We ran PBEsol on HSE06 geometries on a Ga–H defect pair (Ga_Si–Hᵢ) in low quartz (silica) (charge -1, spin 1/2, about C1 symmetry, nucleus: O with 1 Si at 1.57 Å and 1 Ga at 1.82 Å, 1.82 Å from the atom with the most spin) (remark: this charge is never the stable one) and found that its ¹⁷O isotropic hyperfine coupling constant is -94.3 MHz, its ¹⁷O anisotropic HFCC A_aniso (A∥ = A_iso + 2A_aniso) is -10.5 MHz, its e²qQ/h for ¹⁷O is -4.70 MHz and its spin density integrated over the atom's Voronoi cell is 0.077 electrons.
When a Ga atom (bonded to 4 O; 3.61 Å from the defect) at interstitial H (charge +1; as a hydroxyl; nearest metals Zn at 2.4 Å, Zn at 2.5 Å, In at 2.6 Å, Ga at 2.9 Å and In at 3.0 Å) in a-InGaZnO₄ model prepared by cooling at 3 K/ps is calculated with HSE06 on r2SCAN geometries (remark: such values missed their lab check; a learned potential made the glass; includes a lasting rearrangement of the glass), the ⁷¹Ga quadrupole coupling C_Q (eQV_zz/h) is 18.7 MHz.
When Al(CH₃)Cl₂(a) → AlCl₂(a) + CH₃(a) on the ruthenium (0001) surface is calculated with harmonic transition-state theory on RPBE//rev-vdW-DF2 (remark: a bond is so stretched that an adsorbate may be little more than its pieces; no saddle, as the path falls straight to the products), the log10 of the forward rate constant in s⁻¹ at 200 °C is 10.6, the log10 of the forward rate constant in s⁻¹ at 300 °C is 10.7 and the log10 of the forward rate constant in s⁻¹ at 400 °C is 10.7.
When surface-bound SiCl₂I on silicon-terminated CoSi₂(111) is calculated with rev-vdW-DF2, the Bader charge on the adsorbate (net) is -0.19 e, the ΔWF on adsorption, 1.12 nm² per adsorbate is 0.42 eV and the maximum harmonic vibrational wavenumber of the adsorbate is 474 cm^-1.